Formula; Space group; Case; Functional; Result
MnPd2PtO6; Cmmm; -; PBEsol+DMFT; "largest lasting moment of a d shell in the paramagnet 4.793 μB; largest instantaneous moment of a d shell 4.815 μB"
1T-PdSe2; -; -; PBEsol+DMFT; "largest lasting moment of a d shell in the paramagnet 0.037 μB; largest instantaneous moment of a d shell 0.960 μB; mass enhancement of the quasiparticles 1.036"
Sc2Fe3Ir; No. 166; -; PBEsol+DMFT; "largest lasting moment of a d shell in the paramagnet 1.096 μB; largest instantaneous moment of a d shell 2.060 μB; mass enhancement of the quasiparticles 2.378"
Ti2VW; Fm-3m; -; PBEsol+DMFT; "largest lasting moment of a d shell in the paramagnet 1.721 μB; largest instantaneous moment of a d shell 2.463 μB"
CoB; No. 63; -; PBEsol+DMFT; "largest lasting moment of a d shell in the paramagnet 0.113 μB; largest instantaneous moment of a d shell 1.411 μB; mass enhancement of the quasiparticles 1.315"
Ta5Pd2; I4/mmm; +0.8% biaxial strain in the (001) plane; PBEsol+DMFT; "largest lasting moment of a d shell in the paramagnet 0.014 μB; largest instantaneous moment of a d shell 0.802 μB; mass enhancement of the quasiparticles 1.004"
CoCu2; No. 189; constrained to the CoAl2 lattice; PBEsol+DMFT; "largest lasting moment of a d shell in the paramagnet 1.489 μB; largest instantaneous moment of a d shell 1.781 μB; mass enhancement of the quasiparticles 5.709"
TaRuPt4; No. 216; constrained to the TaRuNi4 lattice; PBEsol+DMFT; "largest lasting moment of a d shell in the paramagnet 0.317 μB; largest instantaneous moment of a d shell 1.487 μB; mass enhancement of the quasiparticles 1.204"
AlB2-type MoB2; -; -; PBEsol+DMFT; "largest lasting moment of a d shell in the paramagnet 0.156 μB; largest instantaneous moment of a d shell 1.742 μB; mass enhancement of the quasiparticles 1.130"
half-Heusler TiIrSb; F-43m; -; PBEsol+DMFT; "largest lasting moment of a d shell in the paramagnet 0.000 μB; largest instantaneous moment of a d shell 1.566 μB"
MgSc3Ru2; No. 123; -; PBEsol+DMFT; "largest lasting moment of a d shell in the paramagnet 0.000 μB; largest instantaneous moment of a d shell 1.427 μB; mass enhancement of the quasiparticles 1.029"
TiCoS2; No. 162; -; PBEsol+DMFT; "largest lasting moment of a d shell in the paramagnet 1.754 μB; largest instantaneous moment of a d shell 1.909 μB"
Zr2TaNbGe2; Immm; -3% biaxial strain in the (001) plane; PBEsol+DMFT; "largest lasting moment of a d shell in the paramagnet 0.000 μB; largest instantaneous moment of a d shell 1.688 μB; mass enhancement of the quasiparticles 1.024"
MoSnS2Se2; No. 187; -; PBEsol+DMFT; "largest lasting moment of a d shell in the paramagnet 0.121 μB; largest instantaneous moment of a d shell 1.774 μB; mass enhancement of the quasiparticles 1.047"
cubic perovskite CaNbO3; -; -; PBEsol+DMFT; "largest lasting moment of a d shell in the paramagnet 0.135 μB; largest instantaneous moment of a d shell 1.488 μB; mass enhancement of the quasiparticles 1.188"
MoSeTe; P-3m1; -; PBEsol+DMFT; "largest lasting moment of a d shell in the paramagnet 0.152 μB; largest instantaneous moment of a d shell 1.849 μB; mass enhancement of the quasiparticles 1.168"